Sc3TiMnP5 (space group P-3m1)
functional: r²SCAN+rVV10
average volume per atom: 17 Å³ per atom

BaPbSn (space group P21/m)
functional: r²SCAN+rVV10
total magnetic moment per atom: 0.0 Bohr magnetons per atom

ZnAl6SiP8 (space group Imm2)
functional: HSE06, on LAK's cells
HSE06 band gap volume deformation potential: -1.05 eV
pressure derivative of the HSE06 energy gap: 11.6 meV per GPa

Sr2HfS3 (space group P63/mmc)
functional: the RPA on the bulk modulus (on r²SCAN's orbitals)
RPA bulk modulus: 81 GPa

troilite ferrous sulfide
functional: HSE06 hybrid DFT
HSE06-calculated average altermagnetic (AM) splitting of opposite-spin bands: 0.023 eV

(210) CsCl-type FeCo surface
functional: r2SCAN meta-GGA
E_surf: 2.9 J m⁻²

Mn2O3 (space group Pbcn)
functional: r²SCAN+U
shear modulus G: 85 GPa
Young's modulus (Y): 217 GPa

Ba2SnGeO6 (space group P21/c)
functional: r2SCAN meta-GGA
total magnetic moment per atom: 0.0 Bohr magnetons per atom